Calculated properties

Formula	Space group	Case	Functional	Result
TaNbAsP	Imm2	+2% biaxial strain in the (001) plane	PET-MAD-S 1.6 (machine-learned potential)	strain energy Es 12.63 meV atom⁻¹; average in-plane normal stress (+ tensile, − compressive) 6.057 GPa
Sc5In2N7	I4/mmm	(001)-plane biaxial strain: -0.75%	PET-OMat-S (machine-learned potential)	strain energy Es 1.550 meV atom⁻¹; average in-plane normal stress (+ tensile, − compressive) -2.822 GPa
W2Mo	P-3m1	+3% biaxial strain in the (0001) plane, other dimensions held	EAM (force field)	strain energy Es 56.64 meV atom⁻¹; average in-plane normal stress (+ tensile, − compressive) 18.02 GPa
Pb3CdSn2Te6	Amm2	(100)-plane biaxial strain: -1%	DFT (PBE)	strain energy Es 2.776 meV atom⁻¹; average in-plane normal stress (+ tensile, − compressive) -1.164 GPa
GeSiO4	I41md	(001)-plane biaxial strain: +1%	PBE+D3(BJ)	strain energy Es 2.047 meV atom⁻¹; average in-plane normal stress (+ tensile, − compressive) 3.636 GPa
SnSi2Ge3	Imm2	-3% [010] uniaxial strain, lateral dimensions fixed	DFT (LDA)	strain energy Es 10.34 meV atom⁻¹; uniaxial stress (tension positive) -4.823 GPa
CdZn6O7	Imm2	(010)-plane biaxial strain: +1.6%	MACE-MPA-0 (machine-learned potential)	strain energy Es 3.818 meV atom⁻¹; average in-plane normal stress (+ tensile, − compressive) 2.945 GPa
Sc2InAlO6	R3	(0001)-plane biaxial strain: +1%	DFT (PBE)	strain energy Es 2.409 meV atom⁻¹; average in-plane normal stress (+ tensile, − compressive) 3.646 GPa
TiO2	P6422	-3% biaxial strain in the (0001) plane	Buckingham (force field)	strain energy Es 4.436 meV atom⁻¹; average in-plane normal stress (+ tensile, − compressive) -1.100 GPa
Ba2TiSnO6	P4/mmm	+2.4% biaxial strain in the (001) plane, other dimensions held	DFT (PBEsol)	strain energy Es 16.96 meV atom⁻¹; average in-plane normal stress (+ tensile, − compressive) 8.311 GPa
hcp silver	P63/mmc	(11-20)-plane biaxial strain: +1.5%	SevenNet-0 (machine-learned potential)	strain energy Es 2.273 meV atom⁻¹; average in-plane normal stress (+ tensile, − compressive) 1.357 GPa
defect chalcopyrite zinc indium telluride	-	(001)-plane biaxial strain: +0.8%	PET-MAD-S 1.6 (machine-learned potential)	strain energy Es 0.569 meV atom⁻¹; average in-plane normal stress (+ tensile, − compressive) 0.329 GPa